{"formula": "the gas-phase ion-pair formation e⁻ + Hf(MeCp)(NMe2) → Hf(MeCp)⁺ + NMe2⁻ + e⁻", "xc": "B2GP-PLYP-D3(BJ)//ωB97X-D3(BJ)", "remark": "not checked against measurements; a ground state's spin is unsure", "reaction threshold energy from thermochemistry at 0 K [eV]": 9.34}
{"formula": "gas-phase dissociative ionization e⁻ + ZnMe(OCH2CF3) → ZnMe⁺ + OCH2CF3 + 2 e⁻", "xc": "PBE0-D3(BJ)//ωB97X-D3(BJ)", "remark": "not checked against measurements", "reaction threshold energy from thermochemistry at 0 K [eV]": 11.09}
{"formula": "gas-phase ion-pair formation e⁻ + GaMe2(OtBu) → GaMe2⁺ + OtBu⁻ + e⁻", "xc": "PBE0-D3(BJ)//ωB97X-D3(BJ)", "remark": "not checked against measurements", "reaction threshold energy from thermochemistry at 0 K [eV]": 8.18}
{"formula": "gas-phase dissociative electron attachment e⁻ + Ru(CO)4(PMe3) → Ru(CO)3(PMe3)⁻ + CO", "xc": "PBE0-D3(BJ)//ωB97X-D3(BJ)", "remark": "not checked against measurements", "reaction threshold energy from thermochemistry at 0 K [eV]": 0.38}
{"formula": "gas-phase ion-pair formation e⁻ + iPrOH → CH3CHOH⁺ + CH3⁻ + e⁻", "case": "parent molecule: isopropanol", "xc": "ωB97M-V//ωB97X-D3(BJ)", "remark": "not checked against measurements", "reaction threshold energy from thermochemistry at 0 K [eV]": 10.22}
{"formula": "the gas-phase dissociative electron attachment e⁻ + AsCl3 → AsCl2⁻ + Cl", "xc": "PBE0-D3(BJ)//ωB97X-D3(BJ)", "remark": "not checked against measurements; a ground state's spin is unsure", "reaction threshold energy from thermochemistry at 0 K [eV]": 1.50}
{"formula": "the gas-phase ion-pair formation e⁻ + TaBr2 → TaBr⁺ + Br⁻ + e⁻", "xc": "ωB97M-V//ωB97X-D3(BJ)", "remark": "not checked against measurements; a ground state's spin is unsure", "reaction threshold energy from thermochemistry at 0 K [eV]": 8.48}
{"formula": "electron-impact fragmentation of RuO2H gas into the cation Ru(O)H⁺ and the atomic anion O⁻", "xc": "ωB97M-V//ωB97X-D3(BJ)", "remark": "not checked against measurements; unsure, as CCSD(T) disagrees; a ground state's spin is unsure", "reaction threshold energy from thermochemistry at 0 K [eV]": 12.43}
{"formula": "gas-phase ion-pair formation e⁻ + AsH2(OEt) → AsH2⁻ + OEt⁺ (rearranged) + e⁻", "xc": "B2GP-PLYP-D3(BJ)//ωB97X-D3(BJ)", "remark": "not checked against measurements", "reaction threshold energy from thermochemistry at 0 K [eV]": 8.01}
{"formula": "electron-impact fragmentation of ZnClBr gas into the cation ZnCl⁺ and the atomic anion Br⁻", "xc": "r2SCAN-D4//ωB97X-D3(BJ)", "remark": "not checked against measurements", "reaction threshold energy from thermochemistry at 0 K [eV]": 9.66}
{"formula": "Cl atom elimination from CH3Cl upon gas-phase electron capture to leave the CH3⁻ anion", "xc": "ωB97M-V//ωB97X-D3(BJ)", "remark": "not checked against measurements", "reaction threshold energy from thermochemistry at 0 K [eV]": 3.53}
{"formula": "gas-phase dissociative electron attachment e⁻ + TiCp2 → TiCp⁻ + Cp", "xc": "ωB97M-V//ωB97X-D3(BJ)", "remark": "not checked against measurements; a ground state's spin is unsure", "reaction threshold energy from thermochemistry at 0 K [eV]": 4.33}
{"formula": "gas-phase dissociative electron attachment e⁻ + V(NMe2)4 → V(NMe2)3 + NMe2⁻", "xc": "B2GP-PLYP-D3(BJ)//ωB97X-D3(BJ)", "remark": "not checked against measurements", "reaction threshold energy from thermochemistry at 0 K [eV]": 2.88}
{"formula": "the gas-phase dissociative electron attachment e⁻ + Fe(CO)(NO)2 → Fe(NO)2⁻ + CO", "xc": "PBE0-D3(BJ)//ωB97X-D3(BJ)", "remark": "not checked against measurements", "reaction threshold energy from thermochemistry at 0 K [eV]": 0.18}
{"formula": "gas-phase dissociative ionization e⁻ + Se(vinyl) → Se + C2H3⁺ + 2 e⁻", "xc": "r2SCAN-D4//ωB97X-D3(BJ)", "remark": "not checked against measurements", "reaction threshold energy from thermochemistry at 0 K [eV]": 11.96}
{"formula": "gas-phase dissociative ionization e⁻ + Si(nPr)(OMe)3 → Si(OMe)3 + nPr⁺ (rearranged) + 2 e⁻", "xc": "B2GP-PLYP-D3(BJ)//ωB97X-D3(BJ)", "remark": "not checked against measurements", "reaction threshold energy from thermochemistry at 0 K [eV]": 11.11}
{"formula": "Cl⁺ fragment ion production via e⁻ + AsCl3 → AsCl2 + Cl⁺ + 2e⁻ in the gas phase", "xc": "ωB97M-V//ωB97X-D3(BJ)", "remark": "not checked against measurements", "reaction threshold energy from thermochemistry at 0 K [eV]": 16.13}
{"formula": "Cl atom elimination from TiOCl2 upon gas-phase electron capture to leave the TiOCl⁻ anion", "xc": "CCSD(T)//ωB97X-D3(BJ)", "remark": "not checked against measurements; some of this molecule's thresholds have a large triples correction", "reaction threshold energy from thermochemistry at 0 K [eV]": 3.23}
{"formula": "gas-phase dissociative electron attachment e⁻ + ZnCl2(OMe2) → ZnCl2⁻ + Me2O", "xc": "ωB97M-V//ωB97X-D3(BJ)", "remark": "not checked against measurements", "reaction threshold energy from thermochemistry at 0 K [eV]": -0.37}
{"formula": "gas-phase dissociative electron attachment e⁻ + Si(O)HMe → SiHMe⁻ + O", "xc": "B2GP-PLYP-D3(BJ)//ωB97X-D3(BJ)", "remark": "not checked against measurements", "reaction threshold energy from thermochemistry at 0 K [eV]": 5.83}
{"formula": "O⁺ fragment ion production via e⁻ + IrO2Br2 → IrOBr2 + O⁺ + 2e⁻ in the gas phase", "xc": "r2SCAN-D4//ωB97X-D3(BJ)", "remark": "not checked against measurements", "reaction threshold energy from thermochemistry at 0 K [eV]": 17.42}
{"formula": "O atom elimination from CrO2Br upon gas-phase electron capture to leave the CrOBr⁻ anion", "xc": "r2SCAN-D4//ωB97X-D3(BJ)", "remark": "not checked against measurements", "reaction threshold energy from thermochemistry at 0 K [eV]": 3.21}
{"formula": "Cl⁺ fragment ion production via e⁻ + AlCl(OH)2 → Al(OH)2 + Cl⁺ + 2e⁻ in the gas phase", "xc": "r2SCAN-D4//ωB97X-D3(BJ)", "remark": "not checked against measurements", "reaction threshold energy from thermochemistry at 0 K [eV]": 18.03}
{"formula": "I atom elimination from SrI2 upon gas-phase electron capture to leave the SrI⁻ anion", "xc": "ωB97M-V//ωB97X-D3(BJ)", "remark": "not checked against measurements", "reaction threshold energy from thermochemistry at 0 K [eV]": 2.37}